DFT results

formula & space group & system & theory & result \\
\hline
Ir3RhIn4 & I4/mmm & (100) surface, 6.9 Å film & PBEsol & density of states within about 0.2 eV of the Fermi energy 0.620 states/eV per atom \\
(001) tetragonal NbIr$_2$ surface & I4$_1$/amd, #141 & 12.0 Å film & PBEsol & density of states within about 0.2 eV of the Fermi energy 0.731 states/eV per atom \\
(100) monoclinic Ti$_2$Pt$_3$Zn surface & C2/m, #12 & 12.3 Å film & r2SCAN & density of states within about 0.2 eV of the Fermi energy 0.559 states/eV per atom; spin polarization near E$_F$ 20.46 %; largest local magnetic moment (spin contribution) 0.771 μ_B \\
tetragonal Ir$_2$PdGa$_3$ & P4/mmm, #123 & - & v2-sregTM & density of states within about 0.2 eV of the Fermi energy 0.238 states/eV per atom \\